According to DFT (LDA), SnPtS4 in C2/m, monoclinic (+3% biaxial (001) strain at constant perpendicular cell length) has a theoretical smallest direct gap of 1.031 eV.
According to HSE03, LuScO3 in Pnma has a theoretical smallest direct gap of 6.145 eV.
According to WC, GeSiO4 in P63, hexagonal (at 12 GPa) has a theoretical smallest direct gap of 4.630 eV.
According to HSE06@PBE, Cd3ZnTe4 in P3m1, trigonal has a theoretical smallest direct gap of 1.318 eV.
According to HSE06@PBE, Si5GeN8 in Pm (+3% uniaxial strain along [100], other dimensions held) has a theoretical smallest direct gap of 5.350 eV.
At the PBE0@PBE level, MgCd2ZnO4 in P3m1, trigonal shows a theoretical smallest direct gap of 2.142 eV.
According to HSE06@PBE, Hg2P3Cl in C2/c, monoclinic (uniaxially strained by +0.8% along [100]) has a theoretical smallest direct gap of 2.207 eV.
At the HSE06@PBE level, La2O3 in Ia-3 (on the lattice of Y2O3) shows a theoretical smallest direct gap of 5.089 eV. As measured, La2O3 (C-form, Ia-3) has an optical gap of 5.6 eV (film, onset of strong absorption, UV absorption edge).
At the mBJ level, BaSrZr2O6 in Cmcm (+1.6% biaxial strain in the (001) plane, other dimensions held) shows a theoretical smallest direct gap of 4.283 eV.
At the HSE06@PBE level, CdZn3S2Se2 in P3m1, trigonal ((0001) plane strained biaxially by -1.2%) shows a theoretical smallest direct gap of 1.534 eV.
At the PBE0@PBE level, In3GaTeSe3 in Pm, monoclinic ((001) plane strained biaxially by -1.5%) shows a theoretical smallest direct gap of 1.852 eV.
According to PBE0@PBE, Hf3ZrO8 in P1, triclinic (+1.5% biaxial (001) strain at constant perpendicular cell length) has a theoretical smallest direct gap of 7.040 eV.
According to HSE06@PBE, Y3O4Cl in P4/mmm, tetragonal has a theoretical smallest direct gap of 3.705 eV.
According to DFT (LDA), HfSi3C4 in P-4m2, tetragonal has a theoretical smallest direct gap of 0.888 eV.
At the DFT-PBE level, Cr2WMoS8 in P3m1, trigonal (remark: doubtful) shows a theoretical smallest direct gap of 0.566 eV.
At the PBE0 level, Sc2GaN3 in P-3m1, trigonal shows a theoretical smallest direct gap of 3.935 eV.
At the GW (G₀W₀@PBE) level, ZrPtS4 in P2/m (+2% uniaxial strain along [001]) shows a theoretical smallest direct gap of 1.330 eV.
At the revPBE+D3(BJ) level, ilmenite-type MgSiO3 shows a theoretical smallest direct gap of 6.102 eV. In the lab, MgSiO3 (enstatite, Pbca) shows a band gap of 8.8 eV (300 K, normal-incidence specular reflectance).
At the hybrid DFT (HSE06) level, Al2PAs in Pmn21 (+1.6% biaxial strain in the (001) plane) shows a theoretical smallest direct gap of 2.298 eV.
At the DFT (LDA) level, KLiNb2Se4 in P-3m1, trigonal shows a theoretical smallest direct gap of 1.300 eV.
According to PBE0, MgZnSc4Se8 in F-43m, cubic has a theoretical smallest direct gap of 2.155 eV.
At the DFT-PBEsol level, Ge2SeTe in Cm, monoclinic (uniaxially strained by +1.5% along [010]) shows a theoretical smallest direct gap of 0.205 eV.
According to DFT-PBE, Sn3GeSi2N8 in Pm, monoclinic has a theoretical smallest direct gap of 1.069 eV.
According to GW (G₀W₀@PBE), ScAlN2 in P4/mmm, tetragonal (at 3 GPa) has a theoretical smallest direct gap of 1.728 eV.